- diselenium pentoxide (space group #14): HSE06 calculated smallest direct gap 4.70 eV